Simulation summary

Crystal; Symmetry; Case; Functional; Remark; Result
monoclinic CdNa6Sn2; C2/m; under 6 GPa; r2SCAN; -; density of states within about 0.2 eV of the Fermi level 0.113 states/eV per atom
PbNb6S16; Amm2; at 2 GPa; r²SCAN+SOC; -; density of states within about 0.4 eV of the Fermi level 0.270 states/eV per atom
La4Zn3; R-3; -; PBEsol; without LO-TO splitting; highest zone-center phonon 134 cm⁻¹
YAuZn4; F-43m; -; LDA; -; volume 15.3 Å³ per atom
monoclinic ordered YLiSe0.75S0.25Te; Pm; -; r2SCAN; -; hole mass (harmonic mean over directions) 0.549 m_e
GaAl2B2Sb5; R3m; -; MACE-MPA-0 (machine-learned potential); -; volume 25.0 Å³ per atom
tetragonal AuFeY2; P4/mmm; biaxially strained by -0.75% in the (001) plane; SevenNet-0 (machine-learned potential); -; volume 21.8 Å³ per atom
tetragonal Al8Ni3Rh3Ru2; P4/mmm; -; r2SCAN; -; volume 12.7 Å³ per atom
infinite-layer LaNiO2; -; -; vdW-DF-cx; -; "density of states within about 0.2 eV of the Fermi level 0.318 states/eV per atom; mean Fermi velocity 4.660 10⁵ m/s; largest spin moment on one atom 0.000 μB"
orthorhombic ordered Mg0.4Cd0.4Zn0.2Se; Imm2; -; WC; doubtful: it includes the strain energy of another functional's geometry; formation energy -0.82 eV per atom
tetragonal LuSbY; P4/nmm; -; LDA; doubtful: it includes the strain energy of another functional's geometry; formation energy -0.86 eV per atom
Ca4CdSn2; R-3m; at 4 GPa; r2SCAN; -; "lattice constant a 5.219 Å; lattice constant c 25.45 Å; density 4.233 g/cm³; mean distance to the nearest neighbour 3.159 Å; shortest distance from Sn to its first shell of neighbours 3.135 Å; longest distance from Sn to its first shell of neighbours 3.248 Å"